Calculated properties

DFT (PBEsol) predicts that ε-tantalum nitride (space group P-62m, hexagonal) has a lattice constant a of 5.186 Å, a lattice constant c of 2.896 Å, a density of 14.40 g/cm³, a mean distance to the nearest neighbour of 2.078 Å and a shortest distance between two atoms of 2.039 Å. When it is measured, a = 5.191, c = 2.906 Å (ε, hexagonal) and the density is 14.36 g/cm³ (hexagonal, theoretical density).

PET-OMAD-S (machine-learned potential) predicts that LiCuZr4Sb6 (space group I-42m) has a transverse speed of sound in a polycrystal of 2.376 km/s and an elastic Debye temperature of 283.0 K.

HSEsol predicts that the (010) surface of sinoite (disilicon dinitride oxide) (t_film = 11.0 Å) has a calculated smallest direct gap of 4.692 eV.

DFT (PBEsol) gives the (11-20) surface of AuGaSeTe (space group R3m, rhombohedral) (t_film = 6.4 Å) a mean distance to the nearest neighbour of 2.472 Å, a distance between the film's outermost nuclei of 4.960 Å and a shortest distance between two atoms of 2.359 Å.

DFT (LDA) gives TaMo3Se8 (space group P-6m2, hexagonal) a density of states within about 0.4 eV of the Fermi level of 0.201 states/eV per atom.

HSE03 gives selenium (Se) (space group C2, monoclinic) a calculated band gap of 0.89 eV. Measurements on Se (hexagonal tellurium structure) find a band gap of 1.8 eV (298 K).

DFT (PBE) gives Ta2TiC3 (space group P-3m1, trigonal) a lattice constant a of 3.141 Å and a lattice constant c of 7.661 Å.

vdW-DF-cx gives the (100) surface of TiNbO4 (space group Cmmm) (6.6 Å film) a density of states within about 0.2 eV of the Fermi level of 0.428 states/eV per atom.

DFT (PBEsol) gives NaScHgCd (space group P4mm, tetragonal) an elastic constant C13 of 29.94 GPa, an elastic constant C33 of 49.74 GPa, an elastic constant C44 of 29.52 GPa, a Poisson's ratio (Hill average) of 0.286, a longitudinal speed of sound in a polycrystal of 3.018 km/s and a transverse speed of sound in a polycrystal of 1.653 km/s.

HSEsol gives the (100) surface of SiGe (space group Pmma, orthorhombic) (slab thickness 5.9 Å, H-passivated) an electron affinity of 2.99 eV.

PET-OMAD-S (machine-learned potential) predicts that PdPtAs4 (space group P21/c, monoclinic) has a shear modulus (Hill average) of 66.67 GPa, a Young's modulus (Hill average) of 170.8 GPa, a highest zone-centre vibration of the computed cell of 267.9 cm⁻¹, an energy of mixing from PtAs2 and PdAs2 in the Pa-3 structure of -1.512 meV/atom, a Poisson's ratio (Hill average) of 0.281 and a longitudinal speed of sound in a polycrystal of 4.854 km/s.

DFT (PBE) predicts that the (001) surface of stannous fluoride (SnF2) (space group P41212, tetragonal) (t_film = 8.5 Å) has an electron affinity of 1.98 eV.

DFT (PBEsol) gives the (100) surface of InGa2B2P5 (space group I-4m2, tetragonal) (t_film = 7.2 Å) a mean distance to the nearest neighbour of 2.136 Å, a distance between the film's outermost nuclei of 6.353 Å and a shortest distance between two atoms of 1.916 Å.

DFT (PBEsol) gives a (110) slab of nickel (Ni) (thickness of about 9 Å, with substitution of the outermost Ni by Pt) a density of states within about 0.2 eV of the Fermi level of 1.766 states/eV per atom, a spin polarisation near the Fermi level of -59.89 % and a largest spin moment on one atom of 0.765 μB.

PW91 gives the (100) surface of gallium phosphate (GaPO4) (space group I-4, tetragonal) (t_film = 9.9 Å) an electron affinity of 5.24 eV.

vdW-DF-C09 gives neutral antisite As on the Sb sublattice in Ga2Al2SbAs3 (space group Amm2, orthorhombic) (48-atom simulation cell, with respect to the elemental phases) (remark: doubtful: it includes the strain energy of another functional's geometry) a formation energy of -0.92 eV.